How well do first-principles methods describe NaAuF4 (I4/mcm)?

### Lattice constant a
| source | value | notes |
|---|---|---|
| DFT-PBEsol | 5.653 Å | calculated |
| DFT-PBE | 5.798 Å | calculated |
| hybrid DFT (HSE06) | 5.717 Å | calculated |
| DFT (r2SCAN) | 5.585 Å | calculated |
| expt. | 5.64 Å | KBrF4 type, X-ray powder diffraction |